| Crystal | Symmetry | Case | Theory | Remark | Result |
|---|---|---|---|---|---|
| β-gallium oxide | - | pair made of an oxygen vacancy and a carbon atom occupying an oxygen lattice site | HSE06 | C_O–v_O(+6) may not be converged; the host may rearrange around C_O–v_O(+6) | binding energy (positive if bound) for C_O^{••••} + V_O^{••} → (C_O-V_O)^{••••••} -1.97 eV |
| LaSbOTe2 | P4/nmm | - | r²SCAN+rVV10 | - | density of states at the Fermi level with spin-orbit coupling 0.015 per eV per atom |
| TiSe0.524Te1.476 | P-3m1 | chemically disordered alloy | r²SCAN+rVV10 | - | average Ti–Te bond length 2.77 Å; average Ti–Se bond length 2.55 Å |
| InSiSe3 | C2/m | selenium vacancy, Wyckoff position 4i (0.31, 0, 0.39) | r²SCAN+rVV10 with HSE06 band edges | further charges may be stable; From another starting structure this defect rearranged the whole cell, so a lower form exists, its energies are upper limits, and its levels may be wrong | zero-phonon line (ZPL) for electron capture at q = +1 1.04 eV; E_rel (e⁻ capture at q = +1) 0.63 eV; mean phonon energy Eph for capture of an electron by the +1 charge state 24 meV; Huang–Rhys factor S (lower bound, electron capture, q = +1) 26.1; classical ΔEb for nonradiative electron capture at charge +1 0.07 eV |
| ilmenite-type CuVO3 | R-3 | copper antisite on the vanadium site | r²SCAN with HSE06 band edges | further charges may be stable | (−/2−) level relative to the valence band maximum 0.14 eV; (−/2−) level's depth below the conduction band minimum 1.31 eV; (2−/3−) level relative to the valence band maximum 0.99 eV; (2−/3−) level's depth below the conduction band minimum 0.46 eV; (3−/4−) level relative to the valence band maximum 1.25 eV; (3−/4−) level's depth below the conduction band minimum 0.21 eV |
| CuFeO(PO4) | Pnma | (001) surface, ending in 2 O over Fe, from the bulk band edges | HSE06 | - | VBM depth below vacuum 7.59 eV |
| (311) tungsten dinitride surface | Fd-3m | terminated by half a plane of N, with W beneath, from the bulk band edges | r2SCAN | - | electron affinity (EA) 4.63 eV |
| (1-10) gamma-copper pyrovanadate surface | - | Cu2O-terminated, with 3 O beneath | r2SCAN | - | mean in-plane tensile surface stress -0.7 N/m |
| tantalum carbosulfide | R-3m | - | r²SCAN+rVV10 | - | layer thickness d (between outermost atomic centres) 5.57 Å; strain ε of the layer when freed from the bulk 0.0 %; centre-to-centre layer separation in the crystal 8.58 Å; distance of closest approach between atoms of different layers 3.55 Å |
| CaFe2O4-type strontium indate | - | strontium vacancy | r²SCAN with HSE06 band edges | further charges may be stable | zero-phonon line (ZPL) for electron capture at q = -1 2.28 eV; E_rel (e⁻ capture at q = -1) 0.94 eV; mean phonon energy Eph for capture of an electron by the -1 charge state 48 meV; Huang–Rhys factor S (lower bound, electron capture, q = -1) 19.8; classical ΔEb for nonradiative electron capture at charge -1 0.47 eV; PL peak position for radiative electron capture by the -1 charge state 1.34 eV |
| CdSbP | C2 | selenium atom occupying a phosphorus lattice site, optimal growth conditions for forming the defect | r²SCAN+rVV10 with HSE06 band edges | - | defect formation energy ΔHD,q (q = +1, EF = EV) 0.59 eV; defect formation energy ΔHD,q (q = 0, EF = EV) 1.29 eV; defect formation energy ΔHD,q (q = -1, EF = EV) 2.34 eV |
| Sr3V0.75Ti1.25O7 | I4/mmm | chemically disordered alloy | r²SCAN+U | - | cell volume per atom 12.8 Å3/atom |
| (100) Ba2ZnSbP surface | P21/m | P-terminated, with Ba beneath, from the bulk band edges | HSE06 | - | electron affinity (EA) 2.25 eV |
| K2Zr(BO3)2 | R-3m | zirconium antisite on the potassium site | HSE06 | - | acceptor ionization energy (0/−) 4.98 eV; (0/−) level's depth below the conduction band minimum 0.32 eV |
| (101) Ba2PdGa10 surface | I4/mmm | terminated by half a plane of Ba, with Ga and Ga beneath | r2SCAN | - | work function φ 3.53 eV |
| minrecordite (CaZn(CO3)2) | - | lithium atom occupying a calcium lattice site, optimal growth conditions for forming the defect | r²SCAN with HSE06 band edges | further charges may be stable | defect formation energy ΔHD,q (q = 0, EF = EV) 1.34 eV; defect formation energy ΔHD,q (q = -1, EF = EV) 2.81 eV |
| CuMnSbO6 | P42nm | (100) surface, ending in 3 O over CuMnSb, pattern: 1 of 2 that end so, from the bulk band edges | r²SCAN+U | - | VBM depth below vacuum 7.93 eV |
| (01-11) SrAl2H2 surface | P-3m1 | H-terminated, with Al beneath | r2SCAN | - | work function φ 3.67 eV |
| (001) barium dititanate surface | Pnma | O-terminated, with Ba beneath, from the bulk band edges | r2SCAN | - | VBM depth below vacuum 6.51 eV |
| ZrIBr | P21/m | - | r²SCAN+rVV10 | - | E_exf per unit area 15.5 meV Å⁻²; layer exfoliation energy (ΔE_exf) 63 meV atom⁻¹; exfoliation energy for a more favorable stacking order 15.7 meV Å⁻² |
| (001) YCu2Sn2 surface | P4/nmm | Y-terminated, with Sn beneath and, on the other side, Cu-terminated, with 2 Sn beneath | r2SCAN | - | mean specific surface energy 0.95 J/m^2; mean direction-averaged surface stress (tensile positive) -0.4 N/m |
| YNi2P2 | I4/mmm | (001) surface, ending in half a plane of Y over P | r2SCAN | - | work function φ 2.72 eV |
| molybdenite (molybdenum disulfide) | P63/mmc | sulfur vacancy | r²SCAN+rVV10 with HSE06 band edges | - | no. of unpaired e⁻ (charge 0) 0.00; no. of unpaired e⁻ (charge -1) 1 |
| α-quartz silica | P3221 | pair made of a nitrogen atom occupying an oxygen lattice site and a gallium atom occupying a silicon lattice site | HSE06 | - | binding energy (positive if bound) for Fermi level in the middle of the gap -0.01 eV; binding energy (positive if bound) for Fermi level at the conduction band minimum -1.56 eV; binding energy (positive if bound) for neutral pair from neutral constituents 1.70 eV |